Simulation summary

At the PBEsol level, Ga1 Ir1 S1 (Pmn21) shows a transverse elastic wave velocity in the polycrystal of 2.968 km s⁻¹ and a Debye temperature from elastic constants of 390.1 K.
At the HSE06 level, La3 O1 Y1 (Pm-3m) (at 0.5 gigapascals) (remark: without LO-TO splitting) shows a highest Γ-point phonon frequency of 268 1/cm.
At the HISS level, ordered In0.4Al0.6As (Imm2) shows a calculated Eg^dir of 2.137 eV.
According to LDA, Hf2MoAu (P4/mmm) has a V/N of 17.8 Å^3/atom.
At the LDA level, Ge2 In1 S4 Sc1 Se1 (Cm) shows a formation energy per atom of -0.83 eV per atom.
According to r2SCAN, Rh2 Ru1 Ta1 (P4/mmm) has a lowest optical phonon frequency at Γ (imaginary shown as negative) of 129.1 1/cm.
According to OFR2, Ca1 Cu2 Se2 (P-3m1) has a mh* (harmonic average over directions) of 0.288 m_0.
According to HSE06, Au1 Ta1 (Cmme) has an average DOS within approximately ±0.2 eV of the Fermi level of 0.585 states/eV per atom and an average Fermi velocity of 5.503 10⁵ m/s.
At the r2SCAN level, SrCu2O2 (I41/amd) (+1.5% biaxial strain in the (001) plane) (remark: without LO-TO splitting) shows a highest Γ-point phonon frequency of 612 1/cm.
At the HISS level, ZrIrNiSi2 (I-4m2) (on the lattice of ZrCoNiSi2) (remark: without LO-TO splitting) shows a highest Γ-point phonon frequency of 641 1/cm.
According to r2SCAN, Al1 Cd1 Ga1 Se3 Te1 (P1) has an electron effective mass m* of 0.19 m_0.
According to LDA, Al1 Ba2 O6 W1 (Fm-3m) has a V/N of 12.1 Å^3/atom.